## amorphous InGaZnO4 cooled from the melt at 3 K/ps, O atom (bonded to 2 In; to 3 In without the defect; 2.92 Å from the defect) at an O vacancy (charge 0; the missing O was bonded to 1 In, 1 Ga and 1 Zn; nearest metals Ga at 1.5 Å, Zn at 1.8 Å, In at 1.8 Å, In at 3.4 Å and Zn at 3.4 Å)
HSE06 on r2SCAN geometries results
remark: such values missed their lab check; a learned potential made the glass
¹⁷O NMR quadrupolar coupling parameter C_Q: 4.06 MHz